Simulation summary

Q: What does r²SCAN+rVV10 give for C21H17NO (P21)?
A: The field gradient Vzz (O) is -13.5 ×10²¹ V/m², the field gradient's asymmetry (O) is 0.39, the quadrupole coupling size (O) is 8.38 MHz, the highest NQR line (O) is 2.45 MHz, the field gradient Vzz (N) is -8.53 ×10²¹ V/m² and the field gradient's asymmetry (N) is 0.11.

Q: What does r²SCAN give for InRuSc2C (P4/mmm)?
A: The electrons per atom (filled shells, Sc 3d) is 1.8, the band centre from the Fermi level (filled shells, Sc 3d) is -2.54 eV, the electrons per atom (filled shells, Ru 4d) is 7.0, the band centre from the Fermi level (filled shells, Ru 4d) is -2.83 eV, the electrons per atom (filled shells, In 5s) is 1.2 and the band centre from the Fermi level (filled shells, In 5s) is -6.39 eV.

Task: estimate the r²SCAN result for Pt4Sc3Si4 (Immm).
Answer: states at the Fermi level 0.32 per eV per atom

Q: What does r²SCAN shifted to the HSE06 gap give for In5TlS8 (Cm)?
A: The refractive index at long wavelengths is 2.60, the electronic permittivity is 6.77, the refractive index at 589 nm is 2.82, the birefringence at long wavelengths is 0.031, the birefringence at 589 nm is 0.049 and the onset of direct absorption at 1 per μm is 2.74 eV.